bare (001) surface of the monoclinic polymorph of ZrO₂, ordered monolayer of the amine C18H39N (R-NH2 → RNH2*, R = octadecyl), molecules packed at 3.73 per nm², 1 to a cell
functional: optB88-vdW on rev-vdW-DF2 geometries
remark: not checked against measurements; the surface may rebuild to a lower form
reaction energy per molecule (from the uncoated surface and the gas, negative if favourable): -3.57 eV

Ti(0001) (clean surface), ordered monolayer of the carboxylic acid C9H18O2 (R-COOH → RCOO* + ½ H2, R = octyl), molecules packed at 5.39 per nm², 2 to a cell
functional: rev-vdW-DF2
remark: not checked against measurements; r2SCAN+rVV10's magnetism here may be an artefact; a carboxylate has bent over, and binds through its carbon too; without spin, though the layer may be magnetic
reaction energy per molecule (from the uncoated surface and the gas, negative if favourable): -5.12 eV
reaction energy per area (from the uncoated surface and the gas, negative if favourable): -27.6 eV/nm²

Ni(111) (clean surface), ordered monolayer of the phosphonic acid C18H39O3P (R-PO(OH)2 → RPO3* + H2, R = octadecyl), molecules packed at 3.21 per nm², 1 to a cell
functional: rev-vdW-DF2
remark: not checked against measurements
reaction energy per molecule (from the uncoated surface and the gas, negative if favourable): -2.18 eV
reaction energy per area (from the uncoated surface and the gas, negative if favourable): -7.0 eV/nm²
work function of the uncoated surface: 5.38 eV

bare Al(111), ordered monolayer of the phosphonic acid C10H6F17O3P (R-PO(OH)2 → RPO3* + H2, R = 1H,1H,2H,2H-perfluorodecyl), 2.42 molecules per nm², 1 per cell
functional: rev-vdW-DF2
remark: not checked against measurements; a thicker slab binds a little more weakly
reaction energy per molecule (from the uncoated surface and the gas, negative if favourable): -3.88 eV
reaction energy per area (from the uncoated surface and the gas, negative if favourable): -9.4 eV/nm²

Rh(111) (clean surface), ordered monolayer of the carboxylic acid C13H23F3O2 (R-COOH → RCOO* + ½ H2, R = 12,12,12-trifluorododecyl), molecules packed at 3.22 per nm², 1 to a cell
functional: r2SCAN+rVV10 on rev-vdW-DF2 geometries
remark: not checked against measurements
reaction energy per molecule (from the uncoated surface and the gas, negative if favourable): -1.98 eV
work function of the uncoated surface: 5.26 eV

unpassivated (110) face of rutile-structured TiO₂, ordered monolayer of the thiol C6H5F9S (R-SH → RS* + H*, R = 1H,1H,2H,2H-perfluorohexyl, H* on a surface anion), molecules packed at 3.49 per nm², 2 to a cell
functional: optB88-vdW on rev-vdW-DF2 geometries
remark: not checked against measurements; sensitive to the slab's thickness; protons moved, so the layer isn't quite the equation's product
reaction energy per molecule (from the uncoated surface and the gas, negative if favourable): -1.63 eV

bare WC(0001), ending in W, ordered monolayer of the amine C12H27N (R-NH2 → RNH2*, R = dodecyl), molecules packed at 3.9 per nm², 2 to a cell
functional: optB88-vdW on rev-vdW-DF2 geometries
remark: not checked against measurements
reaction energy per molecule (from the uncoated surface and the gas, negative if favourable): -2.46 eV

bare tetragonal SrTiO3(001), SrO-ended, ordered monolayer of the carboxylic acid C5H10O2 (R-COOH → RCOO* + H*, R = butyl, H* on a surface anion), molecules packed at 3.3 per nm², 1 to a cell
functional: r2SCAN+rVV10 on rev-vdW-DF2 geometries
remark: not checked against measurements
reaction energy per molecule (from the uncoated surface and the gas, negative if favourable): -2.72 eV

Cu(100) (clean surface), ordered monolayer of C6H6O (R-OH → RO* + ½ H2, R = phenyl), molecules packed at 3.94 per nm², 2 to a cell
functional: BEEF-vdW on rev-vdW-DF2 geometries
remark: not checked against measurements
reaction energy per molecule (from the uncoated surface and the gas, negative if favourable): -0.35 eV
work function of the uncoated surface: 4.74 eV

bare Pt(111), ordered monolayer of the amine C12H27N (R-NH2 → RNH2*, R = dodecyl), 4.28 molecules per nm², 2 per cell
functional: r2SCAN+rVV10 on rev-vdW-DF2 geometries
remark: not checked against measurements
reaction energy per molecule (from the uncoated surface and the gas, negative if favourable): -2.08 eV
work function of the uncoated surface: 5.84 eV

uncoated ZrN(100) substrate, ordered monolayer of the thiol C12H26S (R-SH → RS* + ½ H2, R = dodecyl), molecules packed at 3.18 per nm², 1 to a cell
functional: BEEF-vdW on rev-vdW-DF2 geometries
remark: not checked against measurements
reaction energy per molecule (from the uncoated surface and the gas, negative if favourable): -2.34 eV
work function of the uncoated surface: 2.71 eV

uncoated AlN(101̄0) substrate, ordered monolayer of the amine C6H7N (R-NH2 → RNH2*, R = phenyl), molecules packed at 4.32 per nm², 2 to a cell
functional: optB88-vdW on rev-vdW-DF2 geometries
remark: not checked against measurements; protons moved, so the layer isn't quite the equation's product
reaction energy per molecule (from the uncoated surface and the gas, negative if favourable): -3.05 eV

Ir(111) (clean surface), ordered monolayer of the phosphonic acid C11H26NO3P (R-PO(OH)2 → RPO3H* + ½ H2, R = 11-aminoundecyl), molecules packed at 5.24 per nm², 1 to a cell
functional: BEEF-vdW on rev-vdW-DF2 geometries
remark: not checked against measurements; a thicker slab probably binds a little more strongly
reaction energy per molecule (from the uncoated surface and the gas, negative if favourable): -1.12 eV

unpassivated (110) face of rutile-structured SnO₂, ordered monolayer of the phosphonic acid C8H19O3P (R-PO(OH)2 → RPO3H* + H*, R = octyl, H* on a surface anion), molecules packed at 2.33 per nm², 1 to a cell
functional: BEEF-vdW on rev-vdW-DF2 geometries
remark: not checked against measurements; sensitive to the slab's thickness; protons moved, so the layer isn't quite the equation's product
reaction energy per molecule (from the uncoated surface and the gas, negative if favourable): -3.57 eV

unpassivated (110) face of rutile-structured GeO₂, ordered monolayer of the carboxylic acid C5H10O2 (R-COOH → RCOO* + H*, R = butyl, H* on a surface anion), molecules packed at 4.2 per nm², 3 to a cell
functional: r2SCAN+rVV10 on rev-vdW-DF2 geometries
remark: not checked against measurements; sensitive to the slab's thickness; protons moved, so the layer isn't quite the equation's product
reaction energy per molecule (from the uncoated surface and the gas, negative if favourable): -2.31 eV

uncoated MgO(100) substrate, ordered monolayer of the phosphonic acid C4H11O3P (R-PO(OH)2 → RPO3H* + H*, R = butyl, H* on a surface anion), molecules packed at 3.79 per nm², 1 to a cell
functional: r2SCAN+rVV10 on rev-vdW-DF2 geometries
remark: not checked against measurements
reaction energy per molecule (from the uncoated surface and the gas, negative if favourable): -2.73 eV

Au(111) (clean surface), ordered monolayer of the phosphonic acid C6H6F9O3P (R-PO(OH)2 → RPO3H* + ½ H2, R = 1H,1H,2H,2H-perfluorohexyl), molecules packed at 2.75 per nm², 1 to a cell
functional: r2SCAN+rVV10 on rev-vdW-DF2 geometries
remark: not checked against measurements; without the herringbone reconstruction
reaction energy per molecule (from the uncoated surface and the gas, negative if favourable): -1.02 eV
work function of the uncoated surface: 5.28 eV

Ag(111) (clean surface), ordered monolayer of the alkyne C8H6 (R-C≡CH → RCC* + ½ H2, R = phenyl), molecules packed at 3.97 per nm², 2 to a cell
functional: optB88-vdW on rev-vdW-DF2 geometries
remark: not checked against measurements
reaction energy per molecule (from the uncoated surface and the gas, negative if favourable): -0.53 eV

uncoated GaN(101̄0) substrate, ordered monolayer of the carboxylic acid C12H24O3 (R-COOH → RCOO* + H*, R = 11-hydroxyundecyl, H* on a surface anion), molecules packed at 4.06 per nm², 2 to a cell
functional: r2SCAN+rVV10 on rev-vdW-DF2 geometries
remark: not checked against measurements
reaction energy per molecule (from the uncoated surface and the gas, negative if favourable): -4.27 eV

bare wurtzite ZnO(10-10), ordered monolayer of the phosphonic acid C6H2F5O3P (R-PO(OH)2 → RPO3H* + H*, R = pentafluorophenyl, H* on a surface anion), 2.39 molecules per nm², 2 per cell
functional: r2SCAN+rVV10 on rev-vdW-DF2 geometries
remark: not checked against measurements; protons moved, so the layer isn't quite the equation's product
reaction energy per molecule (from the uncoated surface and the gas, negative if favourable): -3.91 eV

clean α-Al₂O₃(11̄02) surface, ordered monolayer of the amine C18H39N (R-NH2 → RNH2*, R = octadecyl), molecules packed at 2.74 per nm², 2 to a cell
functional: BEEF-vdW on rev-vdW-DF2 geometries
remark: not checked against measurements
reaction energy per molecule (from the uncoated surface and the gas, negative if favourable): -2.47 eV

clean β-Ga₂O₃(010), ordered monolayer of the thiol C10H5F17S (R-SH → RS* + H*, R = 1H,1H,2H,2H-perfluorodecyl, H* on a surface anion), molecules packed at 2.91 per nm², 2 to a cell
functional: optB88-vdW on rev-vdW-DF2 geometries
remark: not checked against measurements; the uncoated surface has a lower, rebuilt form
reaction energy per molecule (from the uncoated surface and the gas, negative if favourable): -3.51 eV

Re(0001) (clean surface), ordered monolayer of the phosphonic acid C10H6F17O3P (R-PO(OH)2 → RPO3H* + ½ H2, R = 1H,1H,2H,2H-perfluorodecyl), molecules packed at 3.81 per nm², 1 to a cell
functional: r2SCAN+rVV10 on rev-vdW-DF2 geometries
remark: not checked against measurements
reaction energy per molecule (from the uncoated surface and the gas, negative if favourable): -3.38 eV
work function of the uncoated surface: 5.18 eV

uncoated TiN(100) substrate, ordered monolayer of the carboxylic acid C12H24O3 (R-COOH → RCOO* + ½ H2, R = 11-hydroxyundecyl), molecules packed at 3.2 per nm², 2 to a cell
functional: r2SCAN+rVV10 on rev-vdW-DF2 geometries
remark: not checked against measurements
reaction energy per molecule (from the uncoated surface and the gas, negative if favourable): -3.46 eV
work function of the uncoated surface: 2.79 eV